- aluminum nitride, defect pair of a calcium-for-aluminum substitution and a carbon-for-nitrogen substitution, charge -1, spin 1/2, about C3v symmetry, nucleus: N with 4 Al at 1.87 to 1.90 Å, 2.86 Å from the atom with the most spin, mean of 3 alike: DFT-HSE06 ¹⁴N isotropic hyperfine coupling constant 8.56 MHz, axial part b of the ¹⁴N hyperfine interaction (A∥ = a$_{iso}$ + 2b) 2.34 MHz, e²Qq/h (¹⁴N) 0.22 MHz, asymmetry parameter η 0.88, integrated spin magnetization in the atom's Voronoi volume 0.043 electrons, N$_s$↑ − N$_s$↓ in the atom's PAW sphere 0.003 electrons
- reaction Ni(CH2CHCH2)(Cp)* → Ni(Cp)* + CH2CHCH2* on Ni/Si-terminated NiSi(111) precovered with 2.6 Si per nm², periodic surface cell of 1.16 square nanometres: harmonic transition-state theory on r2SCAN+rVV10//rev-vdW-DF2 (remark: the same calculation in rev-vdW-DF2 missed its lab check on clean surfaces' barriers; may be too fast, as any rise to the separated fragments isn't counted) base-10 logarithm of the forward reaction rate constant in s⁻¹ at 200 °C 9.4, base-10 logarithm of the forward reaction rate constant in s⁻¹ at 300 °C 10.1, base-10 logarithm of the forward reaction rate constant in s⁻¹ at 400 °C 10.6